Simulation summary

With HSE06 on r2SCAN geometries (VASP), we obtain for interstitial Na atom at a coherent twin interface on the (111) plane of Ge in Fd$\bar{3}$m (charge +1, relative to its lowest site in the bulk) (remark: not checked against measurements) a site energy (0.0 Å from the fault's middle, beside 6 Ge) of -0.542 eV.